Computed values

Crystal  Functional  Remark  Bond dissociation enthalpy at 298 K [kJ/mol]
gas-phase reaction SnCl3(O2CH) → SnCl3 + O2CH  CCSD(T)//PBE0-D3(BJ)  not checked against measurements; a large T1 diagnostic; the program warned about an electronic state  361.8